Simulation summary

Task: estimate the r²SCAN+rVV10 with HSE06 band edges result for CoGa(110) deposited on cubic BN(110) (remark: this method failed a lab check: a barrier's change between two metals on one substrate).
Answer: electron barrier 3.05 eV and hole barrier 2.74 eV

Q: What does r²SCAN+rVV10 with HSE06 band edges give for ZrN(100)/TiS3 monolayer (remark: the sheet didn't stay whole; this method failed a lab check: a barrier's change between two contacts, against spectra)?
A: The electron barrier is 0.134 eV and the hole barrier is 0.982 eV.